rutile GeO2 (P42/mnm) with Ti on 6.25% of the Ge sites (2.2×10²¹ cm⁻³), periodic array of neutral dopants, at the undoped r2SCAN lattice, no spin-orbit coupling by TASK on r²SCAN geometries (remark: not checked against measurements) => lowest Ti d-level centroid in the CB, E − E_VBM 3.75 eV, lower band edge of the lowest Ti d resonance in the conduction band, referenced to the valence band maximum 3.59 eV, upper edge of the lowest Ti d-derived band in the conduction band, above the VBM 3.87 eV, fractional occupation of the lowest Ti d level in the CB 0.0 %, Ti character of the lowest Ti d-derived conduction-band level 86 %